Computed values

According to LDA, tetragonal Ag4LaMg5 (P4/mmm) (remark: doubtful: it includes the strain energy of another functional's geometry) has a ΔEf of -0.23 eV per atom.
At the SOGGA11 level, Zr on the In site in wolframite-type indium orthovanadate (P2/c) (1 out of 4) (remark: doubtful: it includes the strain energy of another functional's geometry) shows a substitutional energy of -5.13 eV.
According to r2SCAN, the (001) facet of orthorhombic dimagnesium silicide (Pnma) (slab thickness = 4.0 Å) has a mean NN distance of 2.629 Å, a film thickness (nucleus to nucleus) of 2.148 Å and a shortest nearest-neighbor distance of 2.629 Å.
According to HISS+SOC, a (10-10) film of Pd6Sn2Si (about 12 Å thick (on the ordered crystal's own axes), with Pt for the outermost Pd) (remark: doubtful) has a workfunction of 4.86 eV.
According to PBEsol+D3(BJ), a neutral Cd vacancy (site 4 of 7) in trigonal ordered Cd0.875Hg0.125S (P3m1) (vs. pure elements, 48 atoms/cell) (remark: doubtful: it includes the strain energy of another functional's geometry) has a defect formation energy of 4.47 eV.
At the r2SCAN level, neutral Sn on the Si site in hexagonal Sn3Zr5Si (P6_3/mcm) (36 atoms per supercell) shows an average outward relaxation of the first-neighbor shell around the defect of 0.108 Å and a maximum host-atom displacement of 0.139 Å.
At the PET-OMat-S (machine-learned potential) level, orthorhombic Ni3V2 (Cmcm) shows an atomic volume of 11.7 Å^3/atom.
According to HSE06, the (100) facet of tetragonal Al5Co2Ta (I4/mmm) (slab thickness = 3.9 Å) has a computed band gap Eg of 0.00 eV.
At the WC level, orthorhombic Ir5Sc6 (Immm) shows a computed band gap Eg of 0.00 eV.
According to r2SCAN, a neutral Bi vacancy in tetragonal BiCu3S4 (I-42m) (vs. pure elements, 32 atoms/cell) has a defect formation energy of 2.57 eV.
According to PBEsol, rhombohedral ordered AlAs0.4Sb0.6 (R3m) has an electron effective mass m* of 0.12 mₑ.
At the PBEsol+D3(BJ) level, As on the Cd site in stannite-type CdCu2SiTe4 (1 out of 4) (remark: doubtful: it includes the strain energy of another functional's geometry) shows a substitutional energy of 1.88 eV.
At the optB86b-vdW level, a neutral Si vacancy (next to 4 Si) in hexagonal GeSi2 (P6_3/mmc) (36 atoms per supercell) shows a net spin magnetic moment per cell of 0.021 Bohr magnetons and a max. atomic spin moment ms of 0.002 Bohr magnetons.
According to PBEsol, the (11-20) facet of hexagonal Ti4GeC2Bi (P-6m2) (slab thickness = 6.3 Å) has a density of states within about 0.2 eV of the Fermi energy of 0.718 states/eV per atom.
According to HSE06, orthorhombic RuFe5Ti3Ge3 (Imm2) has a Hill shear modulus of 161.9 GPa, a VRH Young's modulus of 397.6 GPa, a νH of 0.228, a longitudinal sound speed in the polycrystalline material of 7.336 km/s, a transverse sound velocity vt of the polycrystalline aggregate of 4.357 km/s and an elastic-constant Debye temperature TD of 626.8 K.
At the HSE06 level, the (100) facet of orthorhombic AgNaN2O4 (Fdd2) (slab thickness = 7.7 Å) shows an E_vac − E_CBM of 2.78 eV.